Calculations on orthorhombic lithium tetrahydroborate (Cmc21) with PBE yield a volumetric mass density of 0.69 g/cm³, an energy relative to the most stable decomposition products of 19 meV/atom and an E_coh per atom of 3.14 eV/atom. In experiments on LiBH4 (Pnma), the density is 0.67 g/cm³.

With r2SCAN+rVV10, we obtain for Cu2Mn3Te4 (P-42m) a volumetric mass density of 5.74 g/cm³, an energy relative to the most stable decomposition products of 77 meV/atom and an E_coh per atom of 3.50 eV/atom.